Computed values

| formula | method | electron barrier from the first layer into the second [eV] | hole barrier from the first layer into the second [eV] | calculated first layer's gap [eV] | calculated second layer's gap [eV] |
|---|---|---|---|---|---|
| InxGa1−xAs (x = 0.3125)/InxAl1−xAs (x = 0.5) heterojunction grown on InP(001) | HSE06 with spin–orbit coupling | 0.488 | 0.353 | 0.589 | 1.43 |